tetragonal MgZnPt$_{2}$Sr (I-4m2, #119) was studied in HSE06 (remark: doubtful: it includes the strain energy of another functional's geometry), where its enthalpy of formation equals -0.81 eV atom⁻¹.